DFT results

Task: estimate the rev-vdW-DF2 result for I_S in free-standing monolayer 2H-MoS2 (remark: a lower bound, as the guest's own compounds aren't counted; not checked against measurements).
Answer: formation enthalpy of the neutral defect in the Mo-rich limit, with the I chemical potential set by solid I 1.02 eV and formation enthalpy of the neutral defect in the S-rich limit, with the I chemical potential set by solid I 2.36 eV

Task: estimate the HSE06 result for Fe_W in free-standing monolayer 2H-WSe2 (remark: a hybrid suits the metal reservoir poorly; a lower bound, as the guest's own compounds aren't counted; not checked against measurements).
Answer: neutral dopant formation energy in W-rich conditions with bcc Fe as the dopant reference 2.67 eV and neutral dopant formation energy in Se-rich conditions with bcc Fe as the dopant reference 0.72 eV